Simulation summary

Q: What does PET-OMat-S (machine-learned potential) give for W2Ir3Co3 (P-6m2) (+1.5% biaxial strain in the (11-20) plane)?
A: The elastic strain energy is 10.72 meV per atom and the mean in-plane stress (negative in compression) is 8.403 GPa.

Q: What does MACE-MPA-0 (machine-learned potential) give for HfTa<sub>4</sub>C<sub>4</sub>P (I4/mmm, No. 139)?
A: The incompressibility is 301 GPa.

Q: What does HSE06 give for ordered LaRh<sub>2</sub>Ga<sub>0.5</sub>Al<sub>1.5</sub> (P-4m2, No. 115)?
A: The c<sub>33</sub> is 177.8 GPa, the c<sub>44</sub> is 25.99 GPa, the polycrystalline Poisson's ratio ν (Hill average) is 0.368, the polycrystalline longitudinal sound velocity is 4.757 km s⁻¹, the polycrystalline transverse sound velocity is 2.174 km s⁻¹ and the θ<sub>D</sub> from elastic constants is 274.7 K.

Task: estimate the r2SCAN result for Nb<sub>3</sub>Co<sub>2</sub>Rh (Cm, No. 8) (at 6 GPa).
Answer: a-axis lattice constant 9.377 angstrom, b 5.498 angstrom, c 7.198 angstrom, ρ 9.762 g cm⁻³, mean nearest-neighbour (NN) spacing 2.601 angstrom and shortest Rh–X distance (X in the first shell) 2.643 angstrom